AM05 run on LiSn2I5 (C2), +1% uniaxial strain along [100] finished: computed smallest direct gap = 1.407 eV
r2SCAN+SOC run on Mg3CuS3Se (No. 8) finished: density of states within about 0.2 eV of the Fermi level = 0.533 states/eV per atom